When interstitial Mo in wurtzite GaN (space group P63mc) (charge +3, spin 3/2, about Cs symmetry, nucleus: Ga with 4 N at 1.82 to 2.21 Å, 1 Mo at 2.48 Å and 1 Ga at 2.62 Å, 2.48 Å from the atom with the most spin) is calculated with HSE, the ⁶⁹Ga quadrupole coupling constant is -62.1 MHz, the quadrupole asymmetry parameter is 0.62, the Voronoi atomic spin population ρ is 0.042 electrons, the atomic s spin population ρs (PAW sphere) is -0.003 electrons, the p-orbital spin population in the atom's PAW sphere is 0.010 electrons and the d-projected spin magnetization within the atom's PAW sphere is 0.016 electrons.